Simulation summary

formula; space group; system; method; theoretical E_g [eV]
PdWS2Se2; P2/m; -; DFT (PBEsol); 0.00
MoWS4; -; 2D slab; DFT (PBE); 1.82